First-principles data

According to HSE06 hybrid DFT, a two-dimensional crystal of monoclinic Sb2SeTe2 in C2/m, no. 12 (1 layer) has an ionization energy of 5.4 eV.
At the rVV10 level, a sheet of MnTe2S6 in C2/m (2 layers) shows an ionization energy of 5.8 eV.
At the r2SCAN meta-GGA level, the monoclinic MgPb4Se5(1 0 0) surface in C2/m, no. 12 (18.3 Å film) shows an ionization energy of 4.5 eV.
At the rev-vdW-DF2 level, the (010) surface of IrAsTe in Pca21 (6.2 Å film) shows an ionization energy of 5.3 eV.